Calculated properties

* Ta3SbO10 in Pm, +1.6% uniaxial strain along [100]: HSE06@PBE computed min. direct gap 3.929 eV